Computed values

When LaPdAu₄ (P6̄m2) is calculated with DFT-r2SCAN, the Au 5d electron count per atom (filled states) is 9.7 and the occupied Au 5d band centre relative to E_F is -4.84 eV.